Simulation summary

We ran DFT-HSE06 on the (10-10) surface of Ca3PdIn3Ge2 (space group P-62m) (12.6 Å film) and found that its calculated band gap is 0.00 eV.